Calculated properties

* amorphous InGaZnO_x (In/Ga/Zn molar ratio 2/3/1), O atom (neighbours Zn at 1.93 Å (which has 4 O), Ga at 2.01 Å (5 O), Ga at 2.09 Å (5 O), In at 2.16 Å (5 O); 2.53 Å from the defect) at an O vacancy holding one H (charge +1; as H on metal; the missing O was bonded to 2 In, 1 Ga and 1 Zn; nearest metals Ga at 2.1 Å, In at 2.2 Å, Zn at 2.3 Å, In at 2.9 Å and Ga at 3.5 Å): HSE06 on r2SCAN geometries (remark: such values missed their lab check; a learned potential made the glass) ¹⁷O C_Q 2.13 MHz, asymmetry parameter η of the electric field gradient tensor 0.69
* a-GaZnO (Ga:Zn = 5:1), O atom (bonded to 2 Ga and 1 Zn; 3.24 Å from the defect) at interstitial H (charge -1; as a hydroxyl; nearest metals Ga at 2.4 Å, Zn at 2.5 Å, Zn at 2.5 Å, Ga at 2.6 Å and Ga at 2.7 Å): HSE06 on r2SCAN geometries (remark: such values missed their lab check; a learned potential made the glass; metals trap two of the electrons; includes a lasting rearrangement of the glass) ¹⁷O C_Q 3.88 MHz
* a-GaZnO (Ga:Zn = 2:1), O atom (bonded to 3 Ga at 1.84 to 1.94 Å), defect-free, quenched sample 4: r2SCAN with semicore states (remark: such values missed their lab check; a learned potential made the glass) ¹⁷O C_Q 4.22 MHz
* a-InGaO (In:Ga = 1:5), O atom (bonded to 4 Ga at 1.92 to 2.23 Å), defect-free, quenched sample 5: r2SCAN with semicore states (remark: such values missed their lab check; a learned potential made the glass) ¹⁷O C_Q -2.51 MHz
* amorphous InGaZnO_x (In/Ga/Zn molar ratio 1/4/1), O atom (neighbours Zn at 1.88 Å (which has 4 O), Ga at 1.88 Å (4 O), Ga at 1.90 Å (5 O); 2.03 Å from the defect) at an O vacancy (charge +2; the missing O was bonded to 1 In, 2 Ga and 1 Zn; nearest metals Ga at 1.9 Å, Zn at 2.2 Å, In at 2.3 Å, Ga at 2.4 Å and Ga at 3.5 Å): r²SCAN (remark: such values missed their lab check; a learned potential made the glass; includes a lasting rearrangement of the glass) ¹⁷O C_Q 6.30 MHz, asymmetry parameter η of the electric field gradient tensor 0.39
* amorphous Ga-Zn oxide (Ga:Zn = 1:2), O atom (neighbours Ga at 1.82 Å (which has 4 O), Zn at 1.93 Å (4 O), Zn at 2.10 Å (5 O); 2.74 Å from the defect) at interstitial H (charge -1; as H on metal; nearest metals Zn at 1.6 Å, Zn at 1.7 Å, Zn at 2.9 Å, Zn at 3.1 Å and Ga at 3.2 Å): HSE06 on r2SCAN geometries (remark: such values missed their lab check; a learned potential made the glass; usually not the lowest form at this charge) ¹⁷O C_Q 4.88 MHz, asymmetry parameter η of the electric field gradient tensor 0.37
* a-InZnO (In:Zn = 1:5), O atom (bonded to 4 Zn; 2.97 Å from the defect) at an O vacancy holding one H (charge -1; as H on metal; the missing O was bonded to 1 In and 3 Zn; nearest metals Zn at 1.8 Å, Zn at 2.0 Å, Zn at 2.2 Å, In at 2.7 Å and Zn at 3.0 Å): HSE06 on r2SCAN geometries (remark: such values missed their lab check; a learned potential made the glass; it may ionize in a larger cell; metals trap two of the electrons, and in HSE06 such forms are almost never as stable as charge +1; includes a lasting rearrangement of the glass) ¹⁷O C_Q 3.48 MHz
* amorphous Ga-Zn oxide (Ga:Zn = 1:5), O atom (bonded to 4 Zn at 1.94 to 2.07 Å), defect-free, quenched sample 4: LAK on r2SCAN geometries (remark: such values missed their lab check; a learned potential made the glass) ¹⁷O C_Q -1.50 MHz